{"compound": "Pb4Te3S", "space_group": "Pm-3m", "method": "PBEsol", "remark": "doubtful: the cell and its end members may not have kept one structure", "energy of mixing from PbTe and PbS in the Fm-3m structure [meV/atom]": 58.81}
{"compound": "cubic Pb4TeS3", "space_group": "Pm-3m", "method": "MACE-MPA-0 (machine-learned potential)", "remark": "doubtful: the cell and its end members may not have kept one structure", "energy of mixing from PbTe and PbS in the Fm-3m structure [meV/atom]": 70.23}